Calculated properties

- NbSi₂ (niobium disilicide) in P6₂22, Bi in solid solution, chemical potentials bounded by the elemental phases or spontaneous vacancy formation, competing compounds not considered: r²SCAN (remark: this method missed its lab check) Q (V_Si mechanism, equilibrium, Nb-rich, from the most stable site) 2.01 eV, equilibrium activation energy for diffusion by the Si vacancy mechanism, relative to its most stable site (Si-rich limit) 2.81 eV